First-principles data

Formula, Method, Net magnetic moment [μB/atom]
antiperovskite BiSr3N, r2SCAN meta-GGA, 0.0